Crystal & System & Theory & Remark & Ge 3d5/2 BE shift from Ge with 4 bonded Cl neighbors in GeCl$_4$ vapor (WF of the adsorbate-free surface added) [eV] \\
\hline
Mo(110) (clean surface) & Ge atom (bonded to 4 Mo of the surface) of reacted GeCl4 (split into Ge (on Mo) and 4 × Cl (on Mo)), θ = 0.89 nm⁻² & RPBE ΔSCF on r²SCAN+rVV10 geometries & not checked against measurements; a 3p hole stands in for the 3d one; other products may be lower & -6.75 \\